First-principles data

DFT (r2SCAN) gives LiZnInS2 (R3m) an electronic permittivity of 6.28, a lowest optical vibration of 61 cm⁻¹, a highest vibration at Γ, with the longitudinal shift of 362 cm⁻¹ and a frequency of Li in step with its own copies of 220 cm⁻¹.

DFT (r2SCAN) predicts that VO2F (P21) has an electronic permittivity of 4.60.

DFT (r2SCAN) gives hexagonal LaSeF (P6<sub>3</sub>/mmc) an electronic permittivity of 5.78, a lowest optical vibration at Γ of 78 cm⁻¹ and a highest vibration at Γ, with the longitudinal shift of 365 cm⁻¹.

DFT-PBEsol gives tetragonal CuNa<sub>5</sub>O<sub>2</sub>Te (P4/mmm) an electronic permittivity of 3.97, a lowest optical vibration at Γ of 92 cm⁻¹, a highest vibration at Γ, with the longitudinal shift of 689 cm⁻¹ and a frequency of Na in step with its own copies of 176 cm⁻¹.

Measurements on Ga2S3 (γ, F-43m) find an electronic permittivity of 5.8 (298 K, infrared reflectivity). DFT (r2SCAN) gives Ga2S3 (Pmmn) an electronic permittivity of 5.02.

DFT (r2SCAN) gives BaSmO4B (P-6m2, hexagonal) an electronic permittivity of 3.48, a lowest optical vibration at Γ of 96 cm⁻¹, a highest vibration at Γ, with the longitudinal shift of 1385 cm⁻¹ and a mean frequency of the polar vibrations of 131 cm⁻¹.

DFT (r2SCAN) gives NaNO3 (R3m) an electronic permittivity of 2.27, a lowest optical vibration at Γ of -94 cm⁻¹ and a highest vibration at Γ, with the longitudinal shift of 1493 cm⁻¹.

DFT (r2SCAN) gives tetragonal LaPS<sub>4</sub> (I4<sub>1</sub>/acd) an electronic permittivity of 5.24.

DFT (r2SCAN) predicts that SiAsCl (Pmn21) has an electronic permittivity of 5.45.

DFT (r2SCAN) predicts that orthorhombic BaICl (Pnma) has an electronic permittivity of 3.71.

As measured, V2O5 (Pmmn) has an electronic permittivity of 4. DFT (r2SCAN) gives V2O5 (P4/n) an electronic permittivity of 5.38, a lowest optical vibration of 96 cm⁻¹, a highest vibration at Γ, with the longitudinal shift of 1069 cm⁻¹, a largest principal refractive index of 2.48 and a largest principal Born charge of V of 8.08 e.

DFT (r2SCAN) predicts that Be(N3)Cl (P2/c) has an electronic permittivity of 2.93.